Computed values

An O atom (bonded to 2 In and 1 Ga; 3.70 Å from the defect) at an O vacancy (charge 0; the missing O was bonded to 2 In and 1 Ga; nearest metals In at 1.9 Å, In at 2.0 Å, Ga at 2.9 Å, Zn at 3.9 Å and Zn at 4.0 Å) in underdense amorphous InGaZnO4 of density 5.53 g/cm³ was studied in r2SCAN (remark: not checked against measurements; a learned potential made the glass; with the core hole its sign may differ), where its O 1s binding energy shift without final-state effects, relative to the O average in the defect-free film equals -0.24 eV and its initial-state O 1s core-level binding energy shift relative to the same atom in the defect-free structure equals -0.33 eV.
Within PBE0-D3(BJ)//ωB97X-D3(BJ), the gas-phase dissociative electron attachment e⁻ + Ir(allyl) → Ir⁻ + allyl (remark: not checked against measurements; includes a large, rough spin-orbit shift) is found to have a thermodynamic threshold (T = 0 K) of 1.59 eV.